Simulation summary

[r²SCAN] AgCu3F9 [P21/m], (001) surface, ending in F over Cu2F: vacuum work function = 7.5 eV
[r²SCAN] C₄O₃Ti₈ [No. 12]: d_NN(Ti–C) = 2.04 Å, d_NN(Ti–O) = 2.13 Å
[r²SCAN] ordered BeGe₀.₅Si₀.₅As₂ [No. 82], neutral Be vacancy defect, Wyckoff position 2a at (0, 0, 0), Be-rich limit: E_form = 2.7 eV
[r²SCAN] Cu₂NiZn [No. 123], neutral Ni vacancy defect, μ_Ni at the Ni-rich limit: E_form = 1.2 eV